Calculated properties

compound & symmetry & system & functional & result \\
\hline
Ga1 Ge5 Mn6 Sc1 & P-6m2 & neutral Mn-on-Ge antisite (MnGe) (site 3 of 4), supercell size: 39 atoms & r2SCAN meta-GGA & DOS within ~0.4 eV of E_F 0.490 states/eV per atom; spin polarization near the Fermi level -32.18 %; total magnetization of the cell 44.81 Bohr magnetons; highest spin moment of any atom 3.886 Bohr magnetons \\
(110) Cl6 Cs2 Na1 Ti1 surface & Fm-3m & film thickness 14.6 Å & HSE06 hybrid DFT & magnetization M 0.10 μ_B/atom \\